First-principles data

PtS (P42/mmc), -1.6% biaxial strain in the (110) plane by r2SCAN meta-GGA -> lowest optical phonon at the zone centre (negative if imaginary) 108.6 cm⁻¹
YPt2Sn (Fm-3m) by HSE06 hybrid DFT -> calculated band gap 0.0 eV
Sc3Zn4Si2 (P-62m, hexagonal) by DFT (PBEsol) (remark: without LO-TO splitting) -> top optical phonon 349 cm⁻¹
CdAt2 (R-3m, rhombohedral), at 1 GPa by HSE06+D3 (remark: without LO-TO splitting) -> top optical phonon 125 cm⁻¹
Nb2Ge (P-62m) by DFT (PBEsol) (remark: without LO-TO splitting) -> top optical phonon 303 cm⁻¹
Ba3Hf2TiO9 (P-3m1, trigonal) by HSE06 hybrid DFT -> density 7.681 g/cm³, mean distance to the nearest neighbour 2.195 Å, lattice constant a 5.806 Å, lattice constant c 7.116 Å, mean distance from the Ti site to its 6 nearest neighbours 1.985 Å
Tl2NiBr5 (I4mm, tetragonal) by DFT (PBEsol) -> volume 30 Å³ per atom
YNi3Si2 (Cmmm) by PET-OMat-S (machine-learned potential) -> lowest optical phonon at the zone centre (negative if imaginary) 126.8 cm⁻¹
RbBe2F5 (C2, monoclinic), shear strain of +3% between the [010] and [100] directions by r2SCAN meta-GGA -> lowest optical phonon at the zone centre (negative if imaginary) 57.02 cm⁻¹, mean electronic relative permittivity 1.841, long-wavelength refractive index (mean over directions) 1.357 [experimental value: unstrained RbBe2F5 (phase not stated): refractive index = 1.332 (mean index)]
SrAlGaS2Se2 (Ama2, orthorhombic) by DFT (PBEsol) -> volume 25 Å³ per atom
Sc2Hf2O7 (Fd-3m, cubic) by r2SCAN meta-GGA -> lowest optical phonon at the zone centre (negative if imaginary) -138.7 cm⁻¹, mean electronic relative permittivity 4.763, long-wavelength refractive index (mean over directions) 2.182, birefringence (extraordinary less ordinary index) 0.000
Cs2GeP2 (Ibam, orthorhombic), under biaxial strain of -1.2% in the (100) plane by DFT (PBEsol) -> energy relative to the unstrained cell 1.660 meV/atom, mean in-plane stress, positive in tension -0.674 GPa